ωB97M-V//ωB97X-D3(BJ) run on gas-phase dissociative electron attachment e⁻ + NHiPr → iPr⁻ + NH, parent molecule: isopropylaminyl radical (remark: not checked against measurements) finished: thermodynamic energy threshold E_thr at 0 K = 3.61 eV